DFT results

At the GGA-PBE level, HfO₄W (space group P4̄m2) (on the lattice of HfZrO4) shows an electronic DOS in a window of about ±0.2 eV centered on the Fermi energy of 0.882 states/eV per atom.
According to GGA-PBE, low quartz (silica) (-2% biaxial strain in the (0001) plane) has a strain component in the direction normal to (0001) of 0.386 %.
At the r2SCAN+rVV10 level, Pb2BiNbO6 (space group P4/mmm) shows a total DOS at the Fermi energy of 0.192 states/eV per atom.
According to r2SCAN+D3(BJ)-ATM, S₄SnV (space group P2/m) (remark: doubtful: it includes the strain energy of another functional's geometry) has a heat of formation of -0.73 eV per atom.
At the GGA-PBEsol level, Fe₂LiNaP₂ (space group P4mm) shows an electronic DOS in a window of about ±0.2 eV centered on the Fermi energy of 0.448 states/eV per atom.
At the GGA-PBEsol level, NbP₂Ta (space group Pc) (remark: without LO-TO splitting) shows an ω_max(Γ) of 414 cm^-1.
According to GGA-PBE, InN₆Sc₄Y (space group C2/m) (remark: doubtful) has a CBM effective mass of 0.32 mₑ.
According to MACE-MPA-0 (machine-learned potential), GaIn₃Te₄ (space group I422) has a heat of formation of -0.28 eV per atom.